Simulation summary

With hybrid DFT (HSE06), we obtain for thallium zinc phosphate (space group P2$_1$) a calculated least direct gap of 5.19 eV, a calculated band gap with spin-orbit coupling of 4.91 eV, a density of 5.56 g/cm³ and an energy above competing phases of -20 meV/atom.

Calculations on AlLiNa$_2$P$_2$ (space group Ibam) with r2SCAN+rVV10 yield a binding energy of a hydrogen-like donor of 63.5 meV, an orbital radius of a hydrogen-like donor of 9.8 Å and a static permittivity that screens a point charge of 11.7.

With DFT (r2SCAN), we obtain for a (011)-oriented surface of CoFe$_9$Tc$_3$ (space group P1) a surface energy of 2.71 J/m².

Calculations on a (10$\bar{1}$0)-oriented surface of Al$_3$Zr$_5$N (space group P6$_3$/mcm) with DFT (r2SCAN) yield a surface energy of 1.73 J/m².

Calculations on ZnRb$_2$GeTe$_4$ (space group I$\bar{4}$2m) with DD-RSH-CAM with spin-orbit coupling yield a calculated excess of the least direct gap over the band gap by DD-RSH-CAM of 0.50 eV.

Calculations on the (116) surface of ThCr2Si2-type SrPd2Sb2 (space group I4/mmm) with DFT (r2SCAN) yield a surface energy of 0.63 J/m².

With DFT (r2SCAN), we obtain for BiSc4Te3 (space group P63/mmc) a mean surface energy of the equilibrium shape of 0.69 J/m², a share of the equilibrium shape on its main form of face of 43 %, a flatness of the equilibrium shape of 1, an elongation of the equilibrium shape of 1.25, a sphericity of the equilibrium shape of 0.93 and a formation energy of a 5 nm particle of -1.078 eV per atom.

With DFT (r2SCAN), we obtain for nitratine (sodium nitrate) a density of 2.32 g/cm³, an energy above competing phases of -249 meV/atom and a cohesive energy of 3.88 eV/atom. Experimentally, it has a density of 2.3 g/cm³ (particle specific gravity) and a cohesive energy of 1795.4 kJ/mol (enthalpy of atomisation at 298.15 K).

With DFT (r2SCAN), we obtain for a (100)-oriented surface of Al$_4$InAgSe$_8$ (space group F$\bar{4}$3m) a surface energy of 0.35 J/m².

Calculations on ZnMgCaP$_2$ (space group P3m1) with hybrid DFT (HSE06) yield a calculated least direct gap of 2.27 eV.

Calculations on a (10$\bar{1}$4)-oriented surface of NbZrC$_2$ (space group R$\bar{3}$m) with r2SCAN+rVV10 yield a work function of 3.60 eV.

With DFT (r2SCAN), we obtain for a (301)-oriented surface of InY$_2$Ge$_2$ (space group P4/mbm) a surface energy of 0.94 J/m².

With r2SCAN+rVV10, we obtain for BaGaGe (space group P63/mmc) an elongation of the equilibrium shape of 1.06, a flatness of the equilibrium shape of 1, a share of the equilibrium shape on its main form of face of 96 %, a mean surface energy of the equilibrium shape of 0.66 J/m², a formation energy of a 5 nm particle of -0.515 eV per atom and a sphericity of the equilibrium shape of 0.90.

Calculations on the (0001) surface of hcp Hf (space group P63/mmc) with r2SCAN+rVV10 yield a surface energy of 2.17 J/m².

Calculations on GaAl2N3 (space group Cmc21) with hybrid DFT (HSE06) yield a net moment of 0.00 μB per atom.

With DFT (r2SCAN), we obtain for V$_2$TiN (space group P4/nmm) a volume of 11.7 Å³ per atom.

With DFT (r2SCAN), we obtain for a (310)-oriented surface of skutterudite Ru$_4$BaSb$_{12}$ a surface energy of 1.01 J/m².

Calculations on Co9Ge4B2 (space group I-42m) (double counting: fixed, kelvin: 600) with r2SCAN+DMFT at 600 K with a fixed double counting yield a magnetic ions' share of the states at the poorer edge of the gap by DMFT, taken as 0 if there is no gap or a wide band sets it of 0.00 %.

Calculations on In$_2$CuAgS$_4$ (space group I$\bar{4}$) with DFT (r2SCAN) yield a density of 4.81 g/cm³, an energy above competing phases of 6 meV/atom and a cohesive energy of 3.52 eV/atom.

With DFT (r2SCAN), we obtain for a neutral vacancy on the Zn sublattice in ZnMgSi$_2$P$_4$ (space group I$\bar{4}$) a change of the net moment by a vacancy of 1.95 μB.

With DFT (r2SCAN), we obtain for a neutral vacancy on the O sublattice in Nb$_{14}$Ba$_4$O$_{23}$ (space group Cmmm) an energy of a vacancy of the most electronegative element of 6.07 eV and a change of the net moment by a vacancy of 0.95 μB.

With r2SCAN+rVV10, we obtain for a (30$\bar{3}$1)-oriented surface of cesium magnesium chloride (space group P6$_3$/mmc) a surface energy of 0.29 J/m².

With r2SCAN+rVV10, we obtain for tetraarsenic triselenide (space group Pnma) a shear modulus of 7 GPa and a Young's modulus of 17 GPa.

With DFT (r2SCAN), we obtain for V4As3 (space group C2/m) a bulk modulus of 107 GPa.